{"compound": "La2FeAlO6", "space_group": "Fm-3m", "system": "at p = 2.5 GPa", "method": "vdW-DF2", "largest spin moment on one atom [μB]": 3.906}
{"compound": "cubic perovskite BaTiO3", "system": "under biaxial strain of -1.5% in the (110) plane", "method": "PBE", "density [g/cm³]": 6.103, "mean distance to the nearest neighbour [Å]": 2.152, "shortest distance from O to its first shell of neighbours [Å]": 1.978, "longest distance from O to its first shell of neighbours [Å]": 2.002, "strain normal to the (110) plane [%]": 0.873, "observed": "unstrained BaTiO3 (cubic, Pm-3m): density = 6.017 g/cm³ (above 393 K)"}